First-principles data

1. antifluorite K2Se [Fm-3m]: PBE calculated lowest direct band-gap energy E_dir 2.391 eV
2. zinc-blende GaAs [F-43m], ε_biax = +2.4% in the (001) plane, all other strains zero: r2SCAN calculated lowest direct band-gap energy E_dir 0.480 eV; vs measured: unstrained GaAs (F-43m): band gap 1.4 eV (300 K)